Calculated properties

formula; case; method; result
SiGe cluster Si(OH)3-Ge(GeH3)3, first transition state of aqueous Si-Ge bond oxidation by H2O2; "3 further explicit waters, etchant at 1 mol/L, multistep oxidation; at this point: Si-O forms and H transfer"; B3LYP-D4/C-PCM; "silicon–germanium separation along the bond to the leaving group 2.411 Å; magnitude of the unstable-mode frequency 536 cm-1; silicon–oxygen separation along the forming bond 1.993 Å; angle between the forming bond and the leaving-group bond 84 deg"
aqueous Si(GeH3)(OH)F-GeH3; before any attack on the bond shown by the dash; B3LYP-D4/C-PCM; silicon–germanium separation along the bond to the leaving group 2.391 Å